Calculated properties

When an O atom (bonded to 2 Ga and 2 Zn at 1.83 to 2.33 Å) in amorphous Ga-Zn oxide (Ga:Zn = 1:1) (defect-free, quenched sample 6) is calculated with r2SCAN with semicore states (remark: such values missed their lab check; a learned potential made the glass; the sign means little, as η is near 1), the C_Q (e²qQ/h) of ¹⁷O is 2.96 MHz.